Calculated properties

Within DFT (r2SCAN), antimony-121 Mössbauer spectra of CuPd$_{4}$SrSb$_{2}$ (space group R$\bar{3}$m) is found to have an isomer shift (IS) at the Sb site relative to InSb of 1.56 mm/s. Within DFT (r2SCAN), Mn$_{2}$HfSi$_{2}$ (space group I4/mmm) is found to have an interband imaginary permittivity ε″ at 3 eV of 12 and an interband imaginary permittivity ε″ at 5 eV of 10. Within r2SCAN+rVV10, SrLaBi (space group P4/nmm) is found to have an unscreened Drude plasma frequency ħω_p of 2.30 eV, a minimum Drude plasma frequency over polarization directions of 0.70 eV, a lowest plasmon excitation energy of 11.09 eV, a total solar absorptance of an opaque surface of 59 %, a VLT (10 nm film) of 43 % and a hyperbolic window width of 0.07 eV. Within r2SCAN+rVV10, DyO$_{2}$H$_{2}$Cl (space group P2$_{1}$/m) is found to have an elastic constant C$_{46}$ of 5.7 GPa. Within DFT (r2SCAN), HfFeSi (space group Pnma) is found to have a bulk resistivity times mean free path along the axis where the product is largest of 71.6 ×10⁻¹⁶ Ω m² and a transport spin polarization P$_{t}$ of -62 %. KTaP$_{4}$O$_{13}$ (space group P2$_{1}$2$_{1}$2$_{1}$) was studied in DFT (r2SCAN), where its number of electrons in occupied 2p states per O atom equals 5.0 and its occupied O 2p band centre relative to the VBM equals -2.87 eV. Within DFT (r2SCAN), Cm$_{2}$CF$_{2}$ (space group P$\bar{3}$m1) is found to have an ab-plane effective electron mass of 0.59 m₀ and a conduction-band effective mass along c of 0.97 m₀. NdGeSi (space group Imma) was studied in DFT (r2SCAN), where its elastic constant C$_{44}$ equals 18.1 GPa, its elastic constant C$_{55}$ equals 11.7 GPa and its elastic constant C$_{66}$ equals 56.5 GPa.